Compound; Space group; Functional; Fermi-level density of states [per eV per atom]
Ga3Pt4CoY2; #115; DFT-r2SCAN; 0.46
SnCuPdRh; #216; DFT-r2SCAN; 0.58
Mn12Yb2P7; #174; DFT-r2SCAN; 0.54
Ba6P2NS; #14; r2SCAN+rVV10; 0.27